Computed values

Task: estimate the WC result for an ultrathin sheet of MoSSe.
Answer: lowest optical phonon at the zone centre (negative if imaginary) 205.1 cm⁻¹

Q: What does MACE-MPA-0 (machine-learned potential) give for HfW3Mo2N6 (space group P-3m1)?
A: The lowest optical phonon at the zone centre (negative if imaginary) is 62.21 cm⁻¹.

Task: estimate the PBE+D3(BJ) result for HfSSe (space group P21/m) (+1.6% uniaxial strain along [001]).
Answer: lowest optical phonon at the zone centre (negative if imaginary) 56.59 cm⁻¹

Task: estimate the DFT-PBEsol result for B1 scandium mononitride (ε_biax = +1.6% in the (001) plane).
Answer: lowest optical phonon at the zone centre (negative if imaginary) 250.1 cm⁻¹

Task: estimate the PET-MAD-S 1.6 (machine-learned potential) result for argutite (germanium oxide) ([100]–[001] shear strain: +6.75%).
Answer: lowest optical phonon at the zone centre (negative if imaginary) 160.5 cm⁻¹

Q: What does DFT-r2SCAN give for ordered Ge0.375Si0.625 (space group Cmm2)?
A: The lowest optical phonon at the zone centre (negative if imaginary) is 99.49 cm⁻¹.

Task: estimate the DFT-PBEsol result for hafnium orthosilicate (space group F-43m) (under an applied pressure of 1.5 GPa) (remark: doubtful).
Answer: lowest optical phonon at the zone centre (negative if imaginary) -41.69 cm⁻¹

Q: What does PET-OMat-S (machine-learned potential) give for ordered Ga0.875Al0.125Bi (space group P-4m2)?
A: The lowest optical phonon at the zone centre (negative if imaginary) is 21.51 cm⁻¹.

Q: What does DFT-PBE give for an ultrathin sheet of indium(II) selenide?
A: The lowest optical phonon at the zone centre (negative if imaginary) is 36.04 cm⁻¹.

Task: estimate the PBE+D3 result for trigonal tellurium (+2% strain along the [11-20] axis, no transverse cell relaxation).
Answer: lowest optical phonon at the zone centre (negative if imaginary) 77.84 cm⁻¹

Task: estimate the MACE-MPA-0 (machine-learned potential) result for AuAgHg2 (space group Fm-3m) (on the lattice of AuAgGa2).
Answer: lowest optical phonon at the zone centre (negative if imaginary) 98.40 cm⁻¹

Task: estimate the PET-MAD-S 1.6 (machine-learned potential) result for HfTi5C3N3 (space group Cm).
Answer: lowest optical phonon at the zone centre (negative if imaginary) 144.7 cm⁻¹

Task: estimate the rigid-ion Morse (force field) result for hexagonal barium titanium oxide (space group P63/mmc).
Answer: lowest optical phonon at the zone centre (negative if imaginary) 69.04 cm⁻¹

Q: What does PET-OMat-S (machine-learned potential) give for YAlN2 (space group I41/amd)?
A: The lowest optical phonon at the zone centre (negative if imaginary) is -290.0 cm⁻¹.

Q: What does optB88-vdW give for an ultrathin sheet of platinum ditelluride (+2% in-plane biaxial strain)?
A: The lowest optical phonon at the zone centre (negative if imaginary) is 119.5 cm⁻¹.

Q: What does PET-OMAD-S+D3(BJ) (machine-learned potential) give for LiInW2O8 (space group P2)?
A: The lowest optical phonon at the zone centre (negative if imaginary) is 84.70 cm⁻¹.

Task: estimate the DFT (LDA) result for wurtzite boron nitride.
Answer: lowest optical phonon at the zone centre (negative if imaginary) 476.4 cm⁻¹ and mean electronic relative permittivity 4.578
In the lab, BN (zincblende, F-43m) shows an electronic permittivity of 4.5.

Q: What does DFT-PBE give for wurtzite zinc telluride (-2% strain applied along the [0001] axis)?
A: The lowest optical phonon at the zone centre (negative if imaginary) is 32.42 cm⁻¹.

Task: estimate the GFN1-xTB (tight binding) result for Nb2S3Se (space group P-6m2).
Answer: lowest optical phonon at the zone centre (negative if imaginary) -43.58 cm⁻¹

Q: What does PET-OMat-S (machine-learned potential) give for CoNiRu (space group Imm2)?
A: The lowest optical phonon at the zone centre (negative if imaginary) is 174.3 cm⁻¹.

Task: estimate the DFT-PBEsol result for B2CS (space group R3m) (under an applied pressure of 1.5 GPa).
Answer: lowest optical phonon at the zone centre (negative if imaginary) 278.6 cm⁻¹

Q: What does WC give for Na6CSe (space group Pmmm)?
A: The lowest optical phonon at the zone centre (negative if imaginary) is -61.16 cm⁻¹.

Q: What does DFT (LDA) give for ordered TlCl0.5Br0.5 (space group P4/mmm)?
A: The lowest optical phonon at the zone centre (negative if imaginary) is 22.38 cm⁻¹.

Q: What does MACE-MPA-0 (machine-learned potential) give for indium(III) arsenide ((001) in-plane biaxial strain of -4.5%, no out-of-plane cell relaxation)?
A: The lowest optical phonon at the zone centre (negative if imaginary) is 233.6 cm⁻¹.

Task: estimate the Stillinger-Weber (force field) result for ordered Cd0.5Hg0.5S (space group P-4m2) (ε_biax = -1.5% in the (001) plane).
Answer: lowest optical phonon at the zone centre (negative if imaginary) 103.0 cm⁻¹

Q: What does PET-OMAD-S (machine-learned potential) give for ordered Ta0.75Nb0.25C (space group Pmmm)?
A: The lowest optical phonon at the zone centre (negative if imaginary) is 81.02 cm⁻¹.

Q: What does MACE-MPA-0 (machine-learned potential) give for ordered AlP0.5Sb0.5 (space group R3m) (ε_biax = -0.5% in the (0001) plane)?
A: The lowest optical phonon at the zone centre (negative if imaginary) is 76.42 cm⁻¹.

Task: estimate the vdW-DF2 result for B1 lanthanum monoantimonide (ε_biax = +1% in the (001) plane).
Answer: lowest optical phonon at the zone centre (negative if imaginary) 84.53 cm⁻¹

Q: What does DFT-PBEsol give for a sheet of SnPtSe2S2 (+1.5% biaxial strain in its plane)?
A: The lowest optical phonon at the zone centre (negative if imaginary) is 85.68 cm⁻¹.

Q: What does SevenNet-l3i5+D3(BJ) (machine-learned potential) give for ordered W0.5Mo0.5SSe (space group Pm) (ε_biax = -4.5% in the (001) plane)?
A: The lowest optical phonon at the zone centre (negative if imaginary) is 109.3 cm⁻¹.

Q: What does DFT (LDA) give for Al2NP (space group P3m1)?
A: The lowest optical phonon at the zone centre (negative if imaginary) is 147.2 cm⁻¹.

Task: estimate the r2SCAN+rVV10 result for HfPtS2Se2 (space group Pm).
Answer: lowest optical phonon at the zone centre (negative if imaginary) 68.55 cm⁻¹